Simulation summary

Compound  Space group  Functional  Result
Nb12O33Se  C2  r2SCAN  energy separation ΔE to the next valence band 0.00 eV
Y4AsSe3  Cmmm  r2SCAN  reflectance (λ = 450 nm) 14 %; reflectance (λ = 550 nm) 10 %; reflectance (λ = 633 nm) 52 %; reflectance (λ = 650 nm) 59 %